DFT results

## V_As near the Al2O3/As-terminated In0.5Ga0.5As(001) interface, site 9.7 Å inside In0.5Ga0.5As from interface 1, where the upper (001) face of In0.5Ga0.5As, terminated by As, meets Al2O3, with 2 Ga and 2 In nearest neighbours
TASK results
remark: one site in one model; shallow levels aren't counted
most stable defect charge state with the Fermi energy at the valence-band maximum of In0.5Ga0.5As: 1 e
charge state with the lowest formation energy for E_F at the CBM of In0.5Ga0.5As: -1 e